Simulation summary

GeSe2 glass, reaction Ge-Se + HF → Ge-F + H-Se of one molecule with one Ge-Se bond, local geometry of one site selected for a low transition state: Ge–Se 2.56 Å, Ge–Se–Ge 111°, 2 Se nearest neighbours at the attacked Ge, 2 Ge at the leaving Se by r2SCAN+rVV10 (remark: not checked against measurements; a learned potential made the glass) → initial-state energy (molecule next to the bond) referenced to the free gas and the bare glass -0.15 eV